DFT results

Crystal & Space group & Case & Theory & Elastic Debye temperature [K] \\
\hline
GaIn2Sb3 & C2/m & C2/m ordering & PET-MAD-S 1.6 (machine-learned potential) & 206.0 \\